{"formula": "Fe3Rh4Sn", "sg": "Im-3m", "xc": "r2SCAN meta-GGA", "density [g/cm³]": 10.25, "energy above competing phases [meV/atom]": 58, "cohesive energy [eV/atom]": 5.13, "states at Fermi level [per eV per atom]": 0.70}
{"formula": "CsMo2Br7", "sg": "No. 141", "xc": "r2SCAN+U+rVV10", "density [g/cm³]": 4.81, "energy above competing phases [meV/atom]": 69}